Calculated properties

Ti2MoB6 [P6/mmm, No. 191]; r2SCAN; G 241 GPa; modulus of elasticity in tension 562 GPa
Sc3TlN [Pm-3m, No. 221]; r2SCAN+rVV10; G 91 GPa; modulus of elasticity in tension 216 GPa